Cr3Mn4 in I4/mmm, (101) surface, 8.2 Å film / DFT (r2SCAN) / work function 4.24 eV
Sc2AsSe, (11-20) film, about 10 Å thick ({110} on the underlying cubic axes), with Sm for the outermost Sc / DFT (PBEsol) / work function 2.58 eV
tetragonal Ni₂Cu in I4₁/amd, (001)-oriented surface, 15.7 Å film / DFT (PBEsol) / work function 4.97 eV
tetragonal CaPt₂GaSn in P4/nmm, (100)-oriented surface, 8.5 Å film / DFT (r2SCAN) / work function 3.97 eV
AsP in C2/m, sheet, 5 layers / DFT (PBEsol) (remark: doubtful) / work function 4.45 eV
Pd2AgSn4 in R-3m, (10-11) surface, 7.5 Å film / DFT (PBEsol) / work function 4.28 eV
tetragonal YC₂ in I4/mmm, (001)-oriented surface, 6.1 Å film / DFT (LDA) / work function 4.66 eV
trigonal Mg₂Ag₃In in P-3m1, (10-10)-oriented surface, 16.2 Å film / DFT (r2SCAN) / work function 3.70 eV
rhombohedral La₂Al₂Se in R-3m, (10-11)-oriented surface, 14.9 Å film / optB88-vdW / work function 2.37 eV
Ta₄N₅, thin film exposing the (100) face, about 14 Å thick, with O for the outermost N / HSEsol (remark: doubtful) / work function 3.04 eV
tetragonal Ba₂LaAu in P4mm, (110)-oriented surface, 8.3 Å film / DFT (r2SCAN) / work function 2.29 eV
monoclinic PdAgF₄ in C2/m, (100)-oriented surface, 7.1 Å film / SOGGA (remark: doubtful) / work function 6.43 eV
tetragonal Y₂Pt₂In in P4/mbm, (100)-oriented surface, 15.4 Å film / r²SCAN+SOC / work function 3.19 eV
tetragonal Zr₂NbPd in P4/mmm, (110)-oriented surface, 9.5 Å film / r²SCAN+SOC / work function 3.99 eV
orthorhombic Ti₃Ge in Cmcm, (110)-oriented surface, 10.0 Å film / WC / work function 3.50 eV
monoclinic In₂Te in C2/m, (110)-oriented surface, 12.4 Å film / PBEsol+D3(BJ) / work function 4.22 eV
orthorhombic Ag₄Cu in Cmcm, (001)-oriented surface, 6.0 Å film / SOGGA / work function 4.33 eV
orthorhombic V₄Pd in Fmmm, (100)-oriented surface, 9.2 Å film / DFT (r2SCAN) / work function 3.88 eV
hexagonal Zr₃CoNi₂Al₃ in P-62m, (10-10)-oriented surface, 11.7 Å film / HSE12 / work function 3.71 eV
hexagonal GdPdAl, (10-10)-oriented surface, 18.5 Å film / DFT (PBEsol) / work function 2.94 eV
hexagonal LaAuGe in P-6m2, (11-20)-oriented surface, 6.6 Å film / hybrid DFT (HSE06) / work function 3.78 eV
monoclinic Hf₂TaSSe₅ in Cm, two-dimensional (2D) nanosheet, 2 layers / DFT (r2SCAN) (remark: doubtful) / work function 5.02 eV
SrY3In2 in Pmc21, (110) surface, 9.3 Å film / optPBE-vdW / work function 3.51 eV
MgCe2Ni2 in P4/mbm, (100) surface, 11.2 Å film / DFT (r2SCAN) (remark: doubtful: the cell isn't fully relaxed) / work function 2.58 eV
orthorhombic CoGe in Pnma, (100)-oriented surface, 13.4 Å film / vdW-DF-cx (remark: doubtful) / work function 4.67 eV
In₂Po₅, Sn_{In} center in a sheet, 1 in 10 / hybrid DFT (HSE06) / work function 4.30 eV
orthorhombic Au₃Cu₂ in Immm, (001)-oriented surface, 7.5 Å film / hybrid DFT (HSE06) / work function 4.74 eV
Cu3Sn in Pm-3m, (111) surface, 11.0 Å film / DFT (r2SCAN) / work function 4.53 eV
Sc2NiAl in P4/mmm, (110) surface, 4.5 Å film / DFT (LDA) / work function 3.64 eV
Hf2TaRu in P4/mmm, (110) surface, 4.5 Å film / DFT (r2SCAN) / work function 3.96 eV
Fe6AlSi5 in Immm, (001) surface, 5.8 Å film / DFT (r2SCAN) (remark: doubtful) / work function 4.82 eV
Pt2Te in P63/mmc, (10-11) surface, 12.6 Å film / r²SCAN+SOC / work function 4.98 eV